{"formula": "Hg2CdMgSe4", "sg": "I-42m", "xc": "MS-B86bl", "hole mass (harmonic mean over directions) [m_e]": 0.157}
{"formula": "AgLaRb2I6", "sg": "P-3m1", "xc": "PBEsol", "hole mass (harmonic mean over directions) [m_e]": 0.998}
{"formula": "Pb2TlKBr6", "sg": "R3", "xc": "AM05", "hole mass (harmonic mean over directions) [m_e]": 0.411}
{"formula": "Mg3Cd3S5Te", "sg": "P3m1", "xc": "r2SCAN", "hole mass (harmonic mean over directions) [m_e]": 0.350}
{"formula": "Hg2Li2TeSe", "sg": "C2/m", "xc": "optPBE-vdW", "remark": "doubtful: the gap is so narrow that the bands may be inverted", "hole mass (harmonic mean over directions) [m_e]": 0.192}
{"formula": "PtHf2S4Se2", "sg": "C2/m", "xc": "r2SCAN+D3(BJ)", "hole mass (harmonic mean over directions) [m_e]": 0.519}
{"formula": "Sr2Sn4Te5S", "sg": "C2/m", "xc": "revTPSS", "hole mass (harmonic mean over directions) [m_e]": 0.122}
{"formula": "Ca2RbCsSb2", "sg": "P4mm", "xc": "BLYP", "remark": "doubtful", "hole mass (harmonic mean over directions) [m_e]": 3.235}
{"formula": "MgTiF6", "sg": "C2/m", "xc": "PBEsol", "remark": "doubtful", "hole mass (harmonic mean over directions) [m_e]": 3.158}
{"formula": "TiAgNaRb2Te4", "sg": "C222", "xc": "LDA", "hole mass (harmonic mean over directions) [m_e]": 0.575}
{"formula": "SnSi5P8", "sg": "Pm", "xc": "mTASK", "remark": "doubtful: the cells may differ in a second way, such as a distortion that only some of them made, so their differences needn't come from the stated change", "hole mass (harmonic mean over directions) [m_e]": 0.802}
{"formula": "Cu2ScYO2Te2", "sg": "P4mm", "xc": "PBEsol", "remark": "doubtful", "hole mass (harmonic mean over directions) [m_e]": 0.427}
{"formula": "MgZn3Si2S8", "sg": "R-3m", "xc": "r2SCAN", "hole mass (harmonic mean over directions) [m_e]": 0.539, "highest zone-centre vibration of the computed cell [cm⁻¹]": 454.0, "energy of mixing from Mg2SiS4 and Zn2SiS4 in the Fd-3m structure [meV/atom]": 2.527}
{"formula": "Hf2SnSiO8", "sg": "C2/m", "xc": "r2SCAN", "hole mass (harmonic mean over directions) [m_e]": 1.877, "shear modulus (Hill average) [GPa]": 122.7, "Young's modulus (Hill average) [GPa]": 313.6, "transverse speed of sound in a polycrystal [km/s]": 3.949, "elastic Debye temperature [K]": 586.9}
{"formula": "K3RbS2", "sg": "P-4m2", "xc": "GAM", "remark": "doubtful", "hole mass (harmonic mean over directions) [m_e]": 3.221}
{"formula": "IrPSe", "sg": "P213", "xc": "LDA", "hole mass (harmonic mean over directions) [m_e]": 0.462, "shear modulus (Hill average) [GPa]": 123.6, "Young's modulus (Hill average) [GPa]": 308.2, "elastic constant C11 [GPa]": 425.1, "elastic constant C12 [GPa]": 91.78}